1. Ir(001) on ThO2(111) (fluorite structure): r²SCAN+rVV10 metal–substrate distance 1.69 Å
2. Fe(110) in contact with polar orthorhombic hafnia-type ZrO2(110): r²SCAN+rVV10 metal–substrate distance 1.78 Å
3. Hf(0001) in contact with polar orthorhombic hafnia-type HfO2(100): r²SCAN+rVV10 metal–substrate distance 1.41 Å
4. TiAl(101) in contact with tetragonal zirconia-type ZrO2(001): r²SCAN+rVV10 metal–substrate distance 1.30 Å
5. Re(0001) in contact with MgGa2O4(001): r²SCAN+rVV10 metal–substrate distance 2.31 Å
6. Sc(0001) on YOF(0001) (rhombohedral oxyfluoride structure): r²SCAN+rVV10 metal–substrate distance 2.19 Å
7. CuZn(110) in contact with corundum-type Al2O3(01−12): r²SCAN+rVV10 metal–substrate distance 2.16 Å
8. Ce(111) in contact with YF3(111): r²SCAN+rVV10 metal–substrate distance 1.81 Å
9. Ir(001) in contact with MgCO3(10−14): r²SCAN+rVV10 metal–substrate distance 2.05 Å
10. Fe(110) in contact with YVO4(100): r²SCAN+rVV10 metal–substrate distance 1.36 Å
11. Ni(001) on ZrO2(110) (polar orthorhombic hafnia structure): r²SCAN+rVV10 metal–substrate distance 1.98 Å
12. V(110) in contact with La2SiO5(100): r²SCAN+rVV10 metal–substrate distance 1.57 Å